Computed values

PdAsS [P213, no. 198], r²SCAN geometry; LAK; ballistic conductance per unit area across the (001) plane 0.290 ×10¹⁵ S/m²; ballistic conductance per unit area across the (110) plane 0.303 ×10¹⁵ S/m²; ballistic conductance per unit area across the (111) plane 0.315 ×10¹⁵ S/m²